Task: estimate the r2SCAN result for AlB4N5 (R3m) (external pressure of 10 GPa).
Answer: volumetric strain -2.846 %

Q: What does PET-MAD-S 1.6 (machine-learned potential) give for Bi2InTl (I-42d) (remark: without LO-TO splitting)?
A: The maximum zone-center phonon frequency (no LO-TO splitting) is 142 cm⁻¹.

Task: estimate the PBEsol result for Sc5Al3N8 (R-3m) (remark: without LO-TO splitting).
Answer: maximum zone-center phonon frequency (no LO-TO splitting) 730 cm⁻¹

Q: What does r2SCAN give for HfNb3Ru2Zn2 (I4mm)?
A: The mean density of states in a window of roughly ±0.4 eV centred on EF is 0.737 states/eV per atom and the max. Γ phonon freq. (computed cell) is 223.0 cm⁻¹.